Relaxed structures from a DFT study of C on Ge's site next to a vacancy of Ge in Ge (Fd-3m); at the measured lattice

They can include metastable forms, forms that only their symmetry keeps from distorting, and reference structures, such as a clean host or a free molecule. Many lattices were held, and may come from another functional. Learned potentials proposed many of the starting structures, and made any amorphous part.

A supercell with the defect (1 C and 214 Ge atoms, charge -2, net moment 2 μB), relaxed in HSE06:
215
Lattice="-16.9712 0.0001 0 -0.0001 16.9732 0 0 0 -16.9735" pbc="T T T"
Ge -16.367 11.92 -16.36
Ge -16.271 0.702 -16.264
Ge -10.606 0.7 -16.266
Ge -4.949 0.707 -16.258
Ge -13.445 3.543 -16.269
Ge -7.768 3.549 -16.266
Ge -2.122 3.548 -16.266
Ge -16.322 6.414 -16.26
Ge -10.604 6.372 -16.263
Ge -4.858 6.432 -16.316
Ge -13.461 9.191 -16.268
Ge -7.769 9.194 -16.263
Ge -10.611 12.016 -16.262
Ge -13.453 14.834 -16.271
Ge -7.773 14.842 -16.265
Ge -2.124 14.841 -16.264
Ge -4.8 11.88 -16.006
Ge -0.972 7.955 -15.168
Ge -12.025 2.127 -14.854
Ge -6.363 2.129 -14.85
Ge -0.713 2.125 -14.855
Ge -14.876 4.975 -14.869
Ge -9.153 4.994 -14.85
Ge -12.028 7.785 -14.857
Ge -6.251 7.865 -14.878
Ge -14.905 10.615 -14.879
Ge -0.786 13.326 -14.886
Ge -12.031 13.433 -14.853
Ge -14.887 16.227 -14.852
Ge -3.539 4.97 -14.848
Ge -9.186 10.61 -14.85
Ge -6.35 13.426 -14.837
Ge -9.189 16.26 -14.845
Ge -3.538 16.258 -14.85
C -3.852 10.923 -14.537
Ge -16.39 9.152 -13.575
Ge -4.803 9.451 -13.584
Ge -2.382 11.88 -13.588
Ge -7.706 6.435 -13.453
Ge -2.07 6.431 -13.529
Ge -13.458 12.006 -13.453
Ge -16.336 14.778 -13.455
Ge -13.457 0.694 -13.444
Ge -7.783 0.714 -13.438
Ge -2.129 0.707 -13.438
Ge -16.271 3.546 -13.442
Ge -4.946 3.542 -13.441
Ge -10.597 3.556 -13.444
Ge -13.453 6.373 -13.445
Ge -10.613 9.195 -13.441
Ge -7.782 12.029 -13.428
Ge -10.616 14.849 -13.437
Ge -4.963 14.858 -13.424
Ge -14.919 7.802 -12.088
Ge -3.509 7.864 -12.135
Ge -0.806 10.586 -12.138
Ge -14.856 2.123 -12.028
Ge -9.195 2.131 -12.023
Ge -3.538 2.129 -12.025
Ge -12.027 4.958 -12.029
Ge -6.356 4.964 -12.031
Ge -0.727 4.981 -12.049
Ge -9.185 7.786 -12.031
Ge -12.031 10.608 -12.027
Ge -6.353 10.619 -12.034
Ge -14.866 13.426 -12.035
Ge -9.202 13.442 -12.018
Ge -3.551 13.426 -12.037
Ge -12.031 16.265 -12.024
Ge -6.373 16.277 -12.014
Ge -0.713 16.258 -12.031
Ge -4.935 6.434 -10.681
Ge -16.339 12.003 -10.684
Ge -16.269 0.705 -10.614
Ge -10.615 0.71 -10.61
Ge -4.95 0.714 -10.604
Ge -13.439 3.538 -10.616
Ge -7.777 3.547 -10.61
Ge -2.122 3.548 -10.619
Ge -16.27 6.369 -10.62
Ge -10.607 6.369 -10.616
Ge -13.472 9.189 -10.639
Ge -7.773 9.195 -10.615
Ge -2.125 9.194 -10.618
Ge -10.616 12.021 -10.607
Ge -4.96 12.03 -10.605
Ge -13.449 14.847 -10.611
Ge -2.124 14.842 -10.614
Ge -7.784 14.853 -10.603
Ge -12.027 2.126 -9.195
Ge -6.364 2.13 -9.192
Ge -0.713 2.122 -9.2
Ge -14.851 4.954 -9.203
Ge -9.192 4.959 -9.195
Ge -3.537 4.993 -9.234
Ge -12.028 7.784 -9.207
Ge -6.356 7.786 -9.202
Ge -0.709 7.784 -9.2
Ge -14.895 10.609 -9.237
Ge -9.187 10.612 -9.2
Ge -3.538 10.61 -9.201
Ge -12.031 13.435 -9.193
Ge -6.369 13.442 -9.185
Ge -0.714 13.428 -9.202
Ge -14.858 16.264 -9.196
Ge -9.198 16.27 -9.189
Ge -3.543 16.26 -9.198
Ge -13.441 0.703 -7.781
Ge -7.777 0.71 -7.772
Ge -2.122 0.7 -7.781
Ge -16.267 3.536 -7.787
Ge -10.604 3.538 -7.783
Ge -4.944 3.556 -7.789
Ge -13.435 6.366 -7.788
Ge -7.771 6.369 -7.78
Ge -2.125 6.372 -7.783
Ge -16.272 9.195 -7.78
Ge -10.603 9.197 -7.784
Ge -4.946 9.195 -7.774
Ge -13.457 12.013 -7.792
Ge -7.78 12.021 -7.77
Ge -2.125 12.016 -7.776
Ge -16.267 14.843 -7.781
Ge -10.613 14.848 -7.774
Ge -4.951 14.849 -7.771
Ge -14.855 2.12 -6.37
Ge -9.192 2.126 -6.359
Ge -3.535 2.127 -6.361
Ge -12.017 4.954 -6.37
Ge -6.359 4.958 -6.36
Ge -0.707 4.952 -6.373
Ge -14.846 7.78 -6.372
Ge -9.18 7.784 -6.358
Ge -3.531 7.785 -6.358
Ge -12.024 10.602 -6.363
Ge -6.36 10.607 -6.355
Ge -0.71 10.606 -6.356
Ge -14.856 13.43 -6.363
Ge -9.194 13.435 -6.356
Ge -3.535 13.434 -6.356
Ge -12.026 16.264 -6.36
Ge -6.363 16.266 -6.356
Ge -0.712 16.258 -6.364
Ge -16.264 0.699 -4.953
Ge -13.432 3.531 -4.954
Ge -16.267 6.368 -4.952
Ge -10.599 6.366 -4.951
Ge -10.606 0.702 -4.945
Ge -4.945 0.694 -4.929
Ge -7.771 3.538 -4.946
Ge -2.119 3.543 -4.942
Ge -4.942 6.373 -4.933
Ge -13.442 9.194 -4.944
Ge -7.748 9.189 -4.914
Ge -2.12 9.191 -4.926
Ge -16.27 12.018 -4.934
Ge -10.595 12.013 -4.929
Ge -4.935 12.006 -4.929
Ge -13.438 14.843 -4.948
Ge -7.777 14.847 -4.937
Ge -2.117 14.835 -4.934
Ge -12.016 2.12 -3.531
Ge -6.359 2.123 -3.529
Ge -0.707 2.113 -3.538
Ge -14.845 4.949 -3.542
Ge -9.184 4.954 -3.534
Ge -3.518 4.974 -3.51
Ge -12.015 7.78 -3.54
Ge -6.299 7.802 -3.467
Ge -0.687 7.776 -3.517
Ge -14.873 10.585 -3.513
Ge -9.15 10.609 -3.491
Ge -3.508 10.616 -3.482
Ge -12.024 13.43 -3.53
Ge -6.353 13.426 -3.52
Ge -0.73 13.407 -3.497
Ge -3.537 16.227 -3.5
Ge -14.852 16.259 -3.534
Ge -9.191 16.264 -3.528
Ge -13.434 0.699 -2.121
Ge -7.774 0.705 -2.116
Ge -2.124 0.701 -2.115
Ge -16.261 3.527 -2.124
Ge -10.599 3.536 -2.119
Ge -4.945 3.546 -2.115
Ge -13.436 6.368 -2.118
Ge -7.767 6.369 -2.115
Ge -2.127 6.413 -2.065
Ge -16.33 9.242 -2.056
Ge -10.607 9.194 -2.113
Ge -13.453 12.018 -2.116
Ge -16.265 14.84 -2.12
Ge -10.606 14.843 -2.119
Ge -4.812 9.152 -1.997
Ge -2.027 11.921 -2.021
Ge -7.703 12.003 -2.047
Ge -4.932 14.778 -2.05
Ge -14.848 2.114 -0.708
Ge -9.187 2.123 -0.701
Ge -3.532 2.125 -0.702
Ge -12.014 4.953 -0.708
Ge -6.337 4.982 -0.687
Ge -0.693 4.953 -0.721
Ge -14.87 7.776 -0.726
Ge -9.187 7.784 -0.706
Ge -12.031 10.606 -0.705
Ge -14.89 13.406 -0.684
Ge -9.185 13.429 -0.701
Ge -12.023 16.258 -0.703
Ge -6.356 16.258 -0.701
Ge -0.707 16.258 -0.707
Ge -6.249 10.586 -0.609
Ge -3.502 13.326 -0.628
Ge -3.22 7.953 -0.447
Ge -0.969 10.276 -0.448
